Calculated properties

Crystal & Symmetry & Case & Functional & Remark & Result \\
\hline
HfTa2Ge2Si4 & C222 & - & WC & - & N(E) within ~0.2 eV of E$_{F}$ 0.211 states/eV per atom \\
rutile VO$_{2}$ (100) surface & P4$_{2}$/mnm, tetragonal & 9.2 Å slab & DFT-PBE & - & N(E) within ~0.2 eV of E$_{F}$ 0.406 states/eV per atom; degree of spin polarisation around E$_{F}$ 98.80 %; maximum atom-resolved spin moment 1.349 μ_B \\
Hf$_{2}$V$_{2}$CN$_{3}$ (010) surface & C2/m, monoclinic & 7.7 Å slab & DFT (LDA) & - & N(E) within ~0.2 eV of E$_{F}$ 0.651 states/eV per atom \\
Ca$_{2}$N (11$\bar{2}$0) surface & R$\bar{3}$m, rhombohedral & 8.9 Å slab & DFT-PBEsol & - & N(E) within ~0.2 eV of E$_{F}$ 0.357 states/eV per atom \\
W4Mo3 & I4/mmm & (101) surface, 9.3 Å film & DFT (LDA) & doubtful & N(E) within ~0.2 eV of E$_{F}$ 0.784 states/eV per atom \\
CSi$_{3}$ (11$\bar{2}$0) surface & R3m, rhombohedral & 6.8 Å slab & DFT-PBE & - & N(E) within ~0.2 eV of E$_{F}$ 0.320 states/eV per atom \\
AlVSe$_{2}$Te$_{2}$ & Pm, monoclinic & - & DFT (LDA) & - & N(E) within ~0.2 eV of E$_{F}$ 0.594 states/eV per atom; degree of spin polarisation around E$_{F}$ 20.49 %; maximum atom-resolved spin moment 0.829 μ_B \\
HfTiSi4 & Amm2 & (010) surface, 5.4 Å film & DFT-PBEsol & - & N(E) within ~0.2 eV of E$_{F}$ 0.776 states/eV per atom \\
AlB2-type CaGa$_{2}$ (11$\bar{2}$0) surface & P6/mmm, hexagonal & 6.5 Å slab & DFT-PBE & - & N(E) within ~0.2 eV of E$_{F}$ 1.031 states/eV per atom \\
ordered Zr$_{0.5}$Ti$_{0.5}$Ge$_{0.5}$Si$_{1.5}$ (100) surface & C2, monoclinic & 8.7 Å slab & DFT-r2SCAN & - & N(E) within ~0.2 eV of E$_{F}$ 0.421 states/eV per atom \\
3R-NbSe$_{2}$ & - & sheet, 3L & DFT-PBEsol & - & N(E) within ~0.2 eV of E$_{F}$ 0.868 states/eV per atom \\
BaFe2PAs & I4mm & (100) surface, 7.7 Å film & DFT-PBEsol & doubtful & N(E) within ~0.2 eV of E$_{F}$ 1.451 states/eV per atom \\